First-principles data

rVV10 run on Bi2Sb4Se3Te6 (Cm) finished: E_f = -0.22 eV per atom
r2SCAN run on Hf4O (C2/c), zirconium atom occupying a hafnium lattice site (14-fold site), 1/24 substitution finished: substitutional energy = -0.06 eV
PET-OMat-S (machine-learned potential) run on Al2Y4La(10-11) slab (R-3m), thickness t = 13.5 Å finished: γ_surf = 0.82 J/m²
r²SCAN+rVV10 run on ZrHf7C3N5 (P3m1) (remark: doubtful: it includes the strain energy of another functional's geometry) finished: E_f = -1.63 eV per atom
PBEsol run on IrNaS2(11-20) slab (P-3m1), thickness t = 5.4 Å finished: work function Φ = 4.39 eV
PBEsol run on Ni8Pd2AlGa5 (I4/mmm) finished: N(E) within ~0.4 eV of E_F = 0.426 states/eV per atom, energy of mixing ΔE_mix (reference states: Ni4PdAl3 and Ni4PdGa3, both in space group P4/mmm) = -2.254 meV/atom
r2SCAN run on InAlPAs (Pmn21), (100) surface, 10.2 Å film finished: γ_surf = 0.78 J/m²
r²SCAN+SOC run on WV (Fd-3m), neutral vanadium-on-tungsten antisite, supercell of 32 atoms, under vanadium-rich conditions (remark: doubtful: it includes the strain energy of another functional's geometry) finished: E_f = 0.06 eV